{"compound": "Ti2Zr4B3C", "space_group": "C2", "system": "in the unit cell of Hf2Zr4B3C", "method": "DFT (r2SCAN)", "mean distance to the nearest neighbour [Å]": 2.319, "mean distance from the Ti site to its 4 nearest neighbours [Å]": 2.316}
{"compound": "Li2HgSiSe2Te2", "space_group": "Fmm2", "system": "+1.2% [010]/[100] shear strain", "method": "hybrid DFT (HSE06)", "mean distance to the nearest neighbour [Å]": 2.464, "shortest distance from Hg to its first shell of neighbours [Å]": 2.785, "longest distance from Hg to its first shell of neighbours [Å]": 2.819}
{"compound": "V3Mo3Au2", "space_group": "R32", "system": "in the unit cell of V3Mo3Ni2", "method": "DFT (r2SCAN)", "mean distance to the nearest neighbour [Å]": 2.436, "mean distance from the Au site to its 12 nearest neighbours [Å]": 2.661}
{"compound": "TiCoZn", "space_group": "Cmcm", "system": "in the unit cell of ZrCoZn", "method": "DFT (r2SCAN)", "mean distance to the nearest neighbour [Å]": 2.552, "mean distance from the Ti site to its 15 nearest neighbours [Å]": 2.968}
{"compound": "ZrRh2Pd", "space_group": "P4/mmm", "system": "in the unit cell of TiRh2Pd", "method": "DFT (r2SCAN)", "mean distance to the nearest neighbour [Å]": 2.703, "mean distance from the Zr site to its 12 nearest neighbours [Å]": 2.717}
{"compound": "RbBeP", "space_group": "P63/mmc", "system": "on the lattice of KBeP", "method": "DFT (r2SCAN)", "mean distance to the nearest neighbour [Å]": 2.560, "mean distance from the Rb site to its 18 nearest neighbours [Å]": 3.487}
{"compound": "LiBaP", "space_group": "P4/nmm", "system": "in the unit cell of LiBaAs", "method": "hybrid DFT (HSE06)", "mean distance to the nearest neighbour [Å]": 2.918, "mean distance from the P site to its 4 nearest neighbours [Å]": 2.754}
{"compound": "cubic iron(II,III) oxide", "system": "+3% axial strain along [001] at fixed cross-section", "method": "DFT (r2SCAN)", "mean distance to the nearest neighbour [Å]": 1.980, "shortest distance from Fe to its first shell of neighbours [Å]": 1.943, "longest distance from Fe to its first shell of neighbours [Å]": 2.102}
{"compound": "YTi2N3", "space_group": "P-3m1", "system": "in the unit cell of YZr2N3", "method": "DFT (r2SCAN)", "mean distance to the nearest neighbour [Å]": 2.308, "mean distance from the Ti site to its 6 nearest neighbours [Å]": 2.279}
{"compound": "OsOBr2", "space_group": "Immm", "system": "in the unit cell of OsOCl2", "method": "r2SCAN+D3(BJ)", "mean distance to the nearest neighbour [Å]": 2.164, "mean distance from the Br site to its 2 nearest neighbours [Å]": 2.485}
{"compound": "Pb2MgSnSe4", "space_group": "P2/m", "system": "+2.25% uniaxial strain along [010], other dimensions held", "method": "DFT (r2SCAN)", "mean distance to the nearest neighbour [Å]": 2.928, "shortest distance from Se to its first shell of neighbours [Å]": 2.825, "longest distance from Se to its first shell of neighbours [Å]": 3.154}
{"compound": "HfZr2VN4", "space_group": "Pmmm", "system": "on the lattice of HfZr2TiN4", "method": "DFT-PBEsol", "mean distance to the nearest neighbour [Å]": 2.213, "mean distance from the V site to its 6 nearest neighbours [Å]": 2.222}